DFT results

Within PBE+D4, a (112̄0) slab of ZnLi₂ (R3m) (8.5 Å film) is found to have a work function Φ of 2.63 eV.
The (010) surface of RuNiGe2 (Pmc21) (18.5 Å film) was studied in r2SCAN, where its work function Φ equals 4.30 eV.
A (112̄0) slab of VTiHfN₃ (P3m1) (6.1 Å film) was studied in PBE (remark: doubtful), where its work function Φ equals 3.29 eV.
A (101̄0) slab of AlCrTiC (P3̄m1) (12.8 Å film) was studied in r2SCAN (remark: doubtful), where its work function Φ equals 3.71 eV.
Within PBEsol, a (112̄0) slab of ordered CdS₀.₅Se₀.₅ (R3̄m) (6.0 Å film) is found to have a work function Φ of 5.03 eV.
Within PBEsol, a (100) slab of Cu₃Si (I4/mmm) (5.4 Å film) is found to have a work function Φ of 4.77 eV.
Within PBE, the (010) surface of HfZrMo2C4 (C2/m) (6.3 Å film) is found to have a work function Φ of 3.75 eV.
Within PBEsol, a (010) slab of α-TiO (C2/m) (6.2 Å film) is found to have a work function Φ of 2.87 eV. In experiments on TiO (phase not stated), the work function is 4.7 eV (photoemission spectroscopy).
Within PBE, a (101) slab of ThCr2Si2-type Ru₂BaAs₂ (I4/mmm) (11.9 Å film) is found to have a work function Φ of 4.15 eV.
Within vdW-DF-cx, a (100) slab of ordered TiGe₀.₅Si₁.₅ (C2) (6.3 Å film) is found to have a work function Φ of 4.35 eV.
Within rev-vdW-DF2, the (010) surface of Ti3CN2 (Cmmm) (12.7 Å film) is found to have a work function Φ of 3.73 eV.
Within vdW-DF2, a film, in (111) orientation, of Mo (about 8 Å thick, with Nb for the outermost Mo) is found to have a work function Φ of 3.42 eV.
The (100) surface of Zr2SiGe (Pmn21) (7.6 Å film) was studied in PBEsol, where its work function Φ equals 3.61 eV.
The (100) surface of RuCo2 (C2/m) (9.0 Å film) was studied in r2SCAN (remark: doubtful), where its work function Φ equals 4.41 eV.
A sheet of MnPSe3 (C2/m) (2 layers) was studied in LDA (remark: not the ground state), where its work function Φ equals 5.23 eV.
Within LDA, a sheet of NbSeTe (P63mc) (5 layers) (remark: doubtful) is found to have a work function Φ of 5.34 eV.